Formula & Symmetry & System & Theory & Result \\
\hline
HfZrTiN3 & P3m1 & neutral N vacancy (next to 3 Hf and 3 Zr), 24-atom cell, from the pure elements & DFT (PBEsol) & energy of formation 3.69 eV \\
rock-salt YN & Fm-3m & Hf substituting for Y, 1 in 16 & r2SCAN meta-GGA & length of lattice vector a 4.866 Å; doped-site bond distance d$_{avg}$, averaged over the 6 nearest neighbours 2.304 Å; ΔV$_{atom}$/V$_{atom}$ -1.861 % \\